{"formula": "TiMnO4", "sg": "P21/c, No. 14", "case": "(001) biaxial strain, ε = -1%", "xc": "hybrid DFT (HSE06)", "computed minimum direct band gap [eV]": 2.222, "highest spin magnetic moment among all atomic sites [μB]": 2.883}
{"formula": "Hf5Mo4", "sg": "P-3m1, No. 164", "xc": "DFT-PBEsol", "frequency of the lowest Γ-point optical mode (negative values denote imaginary frequencies) [cm⁻¹]": 70.89}
{"formula": "CrMnO2F2", "sg": "Cmmm", "xc": "DFT (r2SCAN)", "average DOS within approximately ±0.2 eV of the Fermi level [states/eV per atom]": 0.081, "spin polarization ratio near the Fermi energy [%]": 100, "highest spin magnetic moment among all atomic sites [μB]": 3.482}
{"formula": "Ag3HfBr7", "sg": "Cm, No. 8", "xc": "DFT (r2SCAN)", "computed minimum direct band gap [eV]": 2.781}
{"formula": "C2H12Ga2N2", "sg": "P21/c", "xc": "r²SCAN+D3(BJ)", "remark": "doubtful", "CBM effective mass [m₀]": 1.16}
{"formula": "Zn5HgSe3Te3", "sg": "P3m1, No. 156", "xc": "DFT-PBEsol", "remark": "doubtful: the gap is so narrow that the bands may be inverted", "CBM effective mass [m₀]": 0.05}
{"formula": "C8H10INO", "sg": "P-1, No. 2", "xc": "rVV10", "remark": "doubtful", "hole effective mass (harmonic mean over directions) [m₀]": 3.994}
{"formula": "CoAlGe", "sg": "P42/mmc", "xc": "MACE-MPA-0 (machine-learned potential)", "energy relative to the ordered P4/nmm structure [meV atom⁻¹]": -33.06}